Calculated properties

When GeMgN2 (R-3m, #166) (+0.5% uniaxial strain along [11-20]) is calculated with PET-OMAD-S (machine-learned potential), the lattice thermal conductivity (κxx + κyy + κzz)/3 at 300 K is 19.50 W/mK, the in-plane (⊥ c) lattice thermal conductivity at 300 K is 21.33 W/mK, the lattice contribution to the c-axis thermal conductivity at 300 K is 15.83 W/mK and the lattice thermal conductivity (κxx + κyy + κzz)/3 at 300 K with one isotope per element is 20.63 W/mK.
As measured, Ge (diamond cubic, Fd-3m) at ambient pressure has a thermal conductivity of 58.6 W/(m K) (298 K). When Ge-I (at 1 GPa) is calculated with PET-OMAD-S (machine-learned potential), the lattice thermal conductivity (κxx + κyy + κzz)/3 at 300 K is 43.42 W/mK and the lattice thermal conductivity (κxx + κyy + κzz)/3 at 300 K with one isotope per element is 48.25 W/mK.